First-principles data

1. gaseous GeH3(NH2), name: aminogermane: ωB97M-V//ωB97X-D3(BJ) nitrogen 2p content of the orbital vacated by vertical electron removal 79 %, hydrogen 1s content of the orbital vacated by vertical electron removal 15 %, √⟨r²⟩ of the orbital emptied upon vertical ionization 1.5 Å
2. gas-phase reaction InF3(thf) → InF3 + THF, thf: tetrahydrofuran: r2SCAN-D4//PBE0-D3(BJ) (remark: this method missed its lab check) bond strength as the dissociation enthalpy at T = 298 K 125.3 kJ/mol
3. amorphous SiO2 slab bearing 4.1 OH per square nanometer of surface, band of the bend of OH bonded to Si (mixed with the Si-O stretch of OH bonded to Si; one mode per cell) at the reacting site after the step O-H* + SiHCl3 → O-SiHCl2* + HCl, simulation cell of 1.5 nm²: DFT (PBEsol) (remark: not checked against measurements; one small patch, and a learned potential made the glass; the product may have lower forms) absolute IR intensity A per cell (E-field perpendicular to the surface) 64 km/mol
4. clean (100)-oriented TiN surface, N atom (bonded to H and 2 C, and to Ti of the surface) of intact adsorbed HNMe2, at a coverage of 0.86/nm²: r2SCAN ΔSCF on r2SCAN+rVV10 geometries (remark: not checked against measurements; the hole is probably overscreened in this small cell) core-level N 1s binding-energy shift (relative to N bonded to H and 2 C in gaseous HNMe2, after adding the adsorbate-free surface's work function) -1.04 eV, final-state (screening) part of the N 1s shift (relative to N bonded to H and 2 C in gaseous HNMe2, after adding the adsorbate-free surface's work function) -2.63 eV
5. dissociation of adsorbed CH3C(O)2N into adsorbed CH3C(O)O and N on Cu(111): rev-vdW-DF2 (remark: not checked against measurements) reaction energy E_rxn, non-interacting separate adsorbates -0.86 eV
6. amorphous Al2O3 with 7.2 OH per nm², inhibitor layer of 1,3-diisopropylimidazol-2-ylidene (bound by IiPr → IiPr*), 1.11 nm² cell: optB88-vdW//r2SCAN+rVV10 (remark: r2SCAN+rVV10 missed its lab check on layers' densities and losses; one more molecule would fit; one patch of a glass that a learned potential made; the slab has a lower form) number of molecules per unit area at saturation (until sites run out or further molecules gain over 0.5 eV less than the first) 0.9 molecules per nm²
7. bare Si(100), with buckled dimers (p(2×2)), Pt atom (bonded to 4 C, and to Si of the surface) of intact adsorbed Pt(MeCp)Me3, coverage 0.85 per nm²: r2SCAN on r2SCAN+rVV10 geometries (remark: partly dissociated, with a bond stretched by over 18%; at best metastable, as a reacted form is lower; less sure, as electrons probably drifted into a level that the hole pulls down) Bader charge of Pt with the core hole (hole charge included) 0.19 e, core-hole-induced increase in the adsorbate's Bader electron count (overestimates CT) 0.45
8. SiClF3(ads) → SiClF2(ads) + F(ads) on hexagonal MoSi2(10-11) (Si termination): rev-vdW-DF2 (remark: not checked against measurements) reaction energy E_rxn, non-interacting separate adsorbates -0.32 eV
9. gas-phase dissociation InMe(OH) → In(OH) + CH3: PBE0-D3(BJ)//ωB97X-D3(BJ) (remark: not checked against measurements) bond dissociation energy at 0 K 0.69 eV
10. reaction CF3COOH(g) + e⁻ → CF2C(O)OH⁺(g) + F⁻(g) + e⁻, parent molecule: trifluoroacetic acid: r2SCAN-D4//ωB97X-D3(BJ) (remark: not checked against measurements) thermochemical threshold at 0 K 10.56 eV
11. gaseous CrS2⁻, quartet, anion of: chromium disulfide: ωB97X-D3(BJ) zero-point vibrational energy 0.064 eV
12. low-density a-InGaZnO4 (ρ = 5.53 g/cm³), Ga atom (bonded to 4 O; 3.75 Å from the defect) at interstitial H (charge +1; as a hydroxyl; nearest metals Ga at 2.4 Å, In at 2.7 Å, Ga at 2.8 Å, Zn at 2.9 Å and Ga at 2.9 Å): LAK on r2SCAN geometries (remark: such values missed their lab check; a learned potential made the glass) quadrupole interaction constant C_Q of the ⁷¹Ga nucleus -10.8 MHz